Calculations on Co at the symmetric [1-100] tilt grain boundary with (11-24) boundary plane in hcp Ru (substituting for Ru 1.8 Å from the boundary plane, one solute atom per 0.65 nm²) with r²SCAN (remark: this method missed its lab check) yield a segregation energy relative to a substitutional site in bulk Ru (negative = favorable segregation) of -0.04 eV.